DFT-PBEsol gives MgZnBiSbN₄ (space group I4̄m2, no. 119) a cell volume per atom of 12.3 Å³/atom.

MACE-MPA-0+D3(BJ) (machine-learned potential) predicts that MgZnO2 (space group R-3m) has a cell volume per atom of 9.7 Å³/atom.